| Formula | System | Theory | Remark | d(Si–S), mean over bonds between added atoms and substrate [Å] | d(Ti–S), mean over bonds between added atoms and substrate [Å] |
|---|---|---|---|---|---|
| C54 TiSi2(001) with one adsorbed S atom per cell | 157 Å² surface cell, with a the shortest axis and c the longest | r2SCAN | the bare face reconstructs in this cell | 2.25 | 2.73 |